Computed values

Ni4AuS8 [F-43m], neutral S vacancy (3-fold site), 26-atom cell by PBEsol → mean density of states in a window of roughly ±0.4 eV centred on E$_F$ 0.519 states/eV per atom
trigonal Pd$_2$PtY$_3$Mg$_3$ [No. 157], neutral Mg on the Pd site, 54-atom supercell by LDA → mean density of states in a window of roughly ±0.4 eV centred on E$_F$ 0.748 states/eV per atom
monoclinic Zn$_6$Ir$_3$Mg$_2$ [No. 12] by LDA → mean density of states in a window of roughly ±0.4 eV centred on E$_F$ 0.392 states/eV per atom
rhombohedral BiPd$_3$Ca$_2$ [No. 166] by r2SCAN+rVV10 → mean density of states in a window of roughly ±0.4 eV centred on E$_F$ 0.439 states/eV per atom
monoclinic W$_2$NbSe$_6$ [No. 8] by vdW-DF2 → mean density of states in a window of roughly ±0.4 eV centred on E$_F$ 0.407 states/eV per atom
rhombohedral Zr$_4$C$_2$NO [No. 166], neutral O monovacancy, 32-atom supercell by LDA → mean density of states in a window of roughly ±0.4 eV centred on E$_F$ 0.315 states/eV per atom
monoclinic Zr$_4$SiC$_2$ [No. 11], neutral Si monovacancy, 28-atom supercell by r²SCAN → mean density of states in a window of roughly ±0.4 eV centred on E$_F$ 0.525 states/eV per atom
orthorhombic AlGa$_4$Au$_3$Y$_2$ [No. 21], Zr dopant on an Y site, 1 out of 6 by PBEsol → mean density of states in a window of roughly ±0.4 eV centred on E$_F$ 0.365 states/eV per atom
monoclinic Nb$_2$Hf$_2$CN$_3$ [No. 10] by TM → mean density of states in a window of roughly ±0.4 eV centred on E$_F$ 0.371 states/eV per atom
orthorhombic NiZrSi [No. 62], neutral Si monovacancy, 24-atom supercell by r2SCAN+SOC → mean density of states in a window of roughly ±0.4 eV centred on E$_F$ 0.549 states/eV per atom
Ni3Sn-type InTi$_3$ by LDA (remark: doubtful: the average over energy may be far from the value at the Fermi level itself, and can even change the other way) → mean density of states in a window of roughly ±0.4 eV centred on E$_F$ 1.305 states/eV per atom
tetragonal VHf$_2$C$_3$ [No. 139] by BLYP → mean density of states in a window of roughly ±0.4 eV centred on E$_F$ 0.423 states/eV per atom
tetragonal Al$_2$Mo$_2$Ti [No. 127], neutral Al monovacancy, 30-atom supercell by PBEsol → mean density of states in a window of roughly ±0.4 eV centred on E$_F$ 0.500 states/eV per atom
A15 Nb$_3$Ge [No. 223], Zn dopant on a Nb site, 1 out of 24 by PBEsol → mean density of states in a window of roughly ±0.4 eV centred on E$_F$ 0.893 states/eV per atom
tetragonal CuAgPS$_4$ [No. 82] by PBEsol → mean density of states in a window of roughly ±0.4 eV centred on E$_F$ 0.567 states/eV per atom
trigonal Nb$_2$ZrSnS$_8$ [No. 156], neutral Nb monovacancy (site 1 of 2), 48-atom supercell by HLE17 → mean density of states in a window of roughly ±0.4 eV centred on E$_F$ 0.305 states/eV per atom
hexagonal SnAuPd$_6$ [No. 187] by mBEEF → mean density of states in a window of roughly ±0.4 eV centred on E$_F$ 0.921 states/eV per atom
Sc2PBi [R-3m], Zr substituting for Sc, 1 in 14 by r2SCAN+SOC → mean density of states in a window of roughly ±0.4 eV centred on E$_F$ 0.387 states/eV per atom
tetragonal NiSi$_2$ [No. 139], neutral Si monovacancy, (001)-oriented, in-plane biaxial strain of -0.75%, supercell size 24 atoms by LDA → mean density of states in a window of roughly ±0.4 eV centred on E$_F$ 0.278 states/eV per atom
rhombohedral ZnCu$_2$AgSc$_4$ [No. 166], Cd dopant on a Cu site, 1 out of 8 by r²SCAN → mean density of states in a window of roughly ±0.4 eV centred on E$_F$ 0.750 states/eV per atom
monoclinic NiCu$_3$Co [No. 8] by PBEsol (remark: doubtful: two programs disagree under PBEsol) → mean density of states in a window of roughly ±0.4 eV centred on E$_F$ 0.968 states/eV per atom
monoclinic CuIrSrO$_5$ [No. 15], neutral Ir monovacancy, 32-atom supercell by r²SCAN (remark: doubtful: the cell, or its vacuum, may be too small for this result) → mean density of states in a window of roughly ±0.4 eV centred on E$_F$ 0.393 states/eV per atom, spin polarisation near the Fermi level -29.23 %, net spin magnetisation per cell 1.058 μ_B, max. atomic spin moment m$_s$ 0.916 μ_B
orthorhombic Al$_6$Ni$_3$Co$_2$Ru [No. 25] by PBEsol → mean density of states in a window of roughly ±0.4 eV centred on E$_F$ 0.458 states/eV per atom, spin polarisation near the Fermi level 0.52 %, max. atomic spin moment m$_s$ 0.093 μ_B
orthorhombic Ni$_4$Zr$_2$HfGe$_2$Si$_2$ [No. 71] by PBEsol → mean density of states in a window of roughly ±0.4 eV centred on E$_F$ 0.403 states/eV per atom, G$_{VRH}$ 108.1 GPa, E$_{VRH}$ 269.8 GPa, ω$_{max}$(Γ) of the simulation cell 408.2 cm-1, alloy formation enthalpy from the Immm parent compounds Zr$_3$Ni$_4$Ge$_2$Si$_2$ and Hf$_3$Ni$_4$Ge$_2$Si$_2$ 12.55 meV per atom, ν$_H$ 0.248